Calculated properties

## Cl1 I1 Pd1 (#7)
DD-r²SCANH with spin-orbit coupling results
excess of the least direct gap over the band gap by DD-r2SCANH: 0.37 eV

## Cs2Al2O(AsO4)2 (P-1)
DD-r²SCANH with spin-orbit coupling results
excess of the least direct gap over the band gap by DD-r2SCANH: 0.04 eV

## ilmenite-type NaNbO3 (#148)
DD-r²SCANH with spin-orbit coupling results
excess of the least direct gap over the band gap by DD-r2SCANH: 0.01 eV

## potassium copper tantalum selenide (KCu2TaSe4) (#40)
DD-r²SCANH with spin-orbit coupling results
excess of the least direct gap over the band gap by DD-r2SCANH: 0.03 eV

## Ba1 Mg2 O7 Si2 (#15)
DD-r²SCANH with spin-orbit coupling results
excess of the least direct gap over the band gap by DD-r2SCANH: 0.14 eV

## potassium bismuth oxide (KBiO2) (#15)
DD-r²SCANH with spin-orbit coupling results
excess of the least direct gap over the band gap by DD-r2SCANH: 0.00 eV

## Tl2ZnSiSe4 (I-42m)
DD-r²SCANH with spin-orbit coupling results
excess of the least direct gap over the band gap by DD-r2SCANH: 0.05 eV

## La2Be2TiO7 (P21)
DD-r²SCANH with spin-orbit coupling results
excess of the least direct gap over the band gap by DD-r2SCANH: 0.11 eV

## ordered TlTe0.5S1.5 (#62)
DD-r²SCANH with spin-orbit coupling results
excess of the least direct gap over the band gap by DD-r2SCANH: 0.12 eV

## sodium thallium rhenium oxide (NaTlRe2O8) (#82)
DD-r²SCANH with spin-orbit coupling results
excess of the least direct gap over the band gap by DD-r2SCANH: 0.26 eV

## wurtzite MgTe (#186)
DD-r²SCANH with spin-orbit coupling results
excess of the least direct gap over the band gap by DD-r2SCANH: 0.00 eV

## lithium barium tantalum selenide (LiBaTaSe4) (#82)
DD-r²SCANH with spin-orbit coupling results
excess of the least direct gap over the band gap by DD-r2SCANH: 0.00 eV